Computed values

Within DFT-PBEsol, neutral antisite indium on the antimony sublattice in monoclinic AlAs3GaIn2Sb (Pm) (32 atoms per supercell, pure elements as reference) (remark: doubtful: it includes the strain energy of another functional's geometry) is found to have a formation enthalpy of 1.24 eV. The neutral silicon vacancy (next to 4 Ni, 2 Pt and 2 Si) in monoclinic GeNi2Pt2Si3 (Pm) (32 atoms per supercell, pure elements as reference) was studied in PW91 (remark: doubtful: it includes the strain energy of another functional's geometry), where its formation enthalpy equals 1.13 eV. The neutral tungsten vacancy (site 2 of 2) in orthorhombic MoReS8W2 (Pmm2) (24 atoms per supercell, pure elements as reference) was studied in PBE+D3(BJ) (remark: doubtful: the cells may differ in a second way, such as a distortion that only some of them made, so their differences needn't come from the stated change), where its formation enthalpy equals 5.96 eV. Within DFT-PBEsol, the neutral aluminum vacancy in rhombohedral Al2LaO6Y (R32) (40 atoms per supercell, pure elements as reference) is found to have a formation enthalpy of 12.28 eV. Within DFT-PBE, neutral antisite tellurium on the hafnium sublattice in a sheet of HfTe2 (36-atom cell, Te-rich growth conditions) (remark: doubtful: it includes the strain energy of another functional's geometry) is found to have a formation enthalpy of 1.03 eV. The neutral boron vacancy (site 1 of 2) in hexagonal BN (P-6m2) (48-atom cell, N-rich growth conditions) was studied in PET-OMat-S (machine-learned potential) (remark: doubtful: it includes the strain energy of another functional's geometry), where its formation enthalpy equals 7.00 eV. The neutral tantalum vacancy in tetragonal C2TaZr (P4/mmm) (32 atoms per supercell, pure elements as reference) was studied in DFT-PBE, where its formation enthalpy equals 5.64 eV. The neutral titanium vacancy (site 3 of 4) in tetragonal N5Ti8 (P-4m2) (26-atom cell, Ti-rich growth conditions) was studied in PET-MAD-S 1.6 (machine-learned potential), where its formation enthalpy equals 4.26 eV. A neutral Nb-on-Mo antisite in TiNb2MoN4 (P-3m1) (32-atom cell, from the pure elements) was studied in DFT-PBEsol, where its formation enthalpy equals -1.34 eV. Within PET-OMat-S (machine-learned potential), neutral antisite indium on the arsenic sublattice (next to 4 In) in rhombohedral AlAs4GaIn2 (R3m) (32 atoms per supercell, pure elements as reference) is found to have a formation enthalpy of 1.84 eV. Within DFT-PBE, the neutral gallium vacancy (site 1 of 2) in monoclinic Al3Ga2N6Sc (Cm) (36 atoms per supercell, pure elements as reference) (remark: doubtful: it includes the strain energy of another functional's geometry) is found to have a formation enthalpy of 7.02 eV. A neutral O interstitial in Si11C (Cm) (36-atom cell, Si-rich) was studied in DFT-PBEsol, where its formation enthalpy equals -2.90 eV. Within DFT-r2SCAN, neutral interstitial silver in hexagonal Ag3As (P63/mmc) (24-atom cell, Ag-rich growth conditions) is found to have a formation enthalpy of 1.29 eV. Within PBE+D3(BJ), a neutral Zr interstitial in Zr2TiSnN4Cl4 (Fmm2) (36-atom cell, from the pure elements) is found to have a formation enthalpy of -1.52 eV. Within vdW-DF-C09, neutral antisite platinum on the silicon sublattice in monoclinic ordered Pt2Ge0.5Si0.5 (C2/m) (24 atoms per supercell, pure elements as reference) (remark: doubtful: it includes the strain energy of another functional's geometry) is found to have a formation enthalpy of 3.86 eV. The neutral magnesium vacancy (site 1 of 2) in trigonal Mg2O3Zn (P-3m1) (48 atoms per supercell, pure elements as reference) was studied in MACE-MPA-0 (machine-learned potential), where its formation enthalpy equals 5.30 eV. The neutral aluminum vacancy (site 1 of 2) in defect chalcopyrite Al2CdTe4 (35 atoms per supercell, pure elements as reference) was studied in DFT-PBE (remark: doubtful), where its formation enthalpy equals 2.52 eV. Within revPBE+D3, a neutral Ga vacancy (site 1 of 2) in InGa2N3 (P63mc) (36-atom cell, from the pure elements) (remark: doubtful: it includes the strain energy of another functional's geometry) is found to have a formation enthalpy of 7.26 eV. Within MS2, the neutral selenium vacancy (site 3 of 3) in beta-Ga2Se3 (Cc) (30-atom cell, Se-rich growth conditions) (remark: doubtful: it includes the strain energy of another functional's geometry) is found to have a formation enthalpy of 2.64 eV. Within optB88-vdW, a neutral Te-on-Nb antisite in NbWSe2Te2 (P3m1) (24-atom cell, from the pure elements) (remark: doubtful: it includes the strain energy of another functional's geometry) is found to have a formation enthalpy of 3.96 eV. The neutral aluminum vacancy (site 3 of 3) in monoclinic Al3Ga4N8Sc (Pm) (32 atoms per supercell, pure elements as reference) was studied in MACE-MPA-0 (machine-learned potential), where its formation enthalpy equals 8.19 eV. The neutral oxygen vacancy (site 2 of 4) in orthorhombic ordered Ge0.25Si0.75O2 (Pmmm) (36 atoms per supercell, pure elements as reference) was studied in DFT (LDA) (remark: doubtful: it includes the strain energy of another functional's geometry), where its formation enthalpy equals 7.14 eV. The neutral nitrogen vacancy (site 1 of 4) in monoclinic MgN4Si2Zn (P21) (32 atoms per supercell, pure elements as reference) was studied in DFT-PBEsol (remark: doubtful: it includes the strain energy of another functional's geometry), where its formation enthalpy equals 5.79 eV. A neutral Zn-on-P antisite in Pt5ZnP (P4/mmm) (28-atom cell, from the pure elements) was studied in PET-MAD-S 1.6 (machine-learned potential), where its formation enthalpy equals 1.23 eV.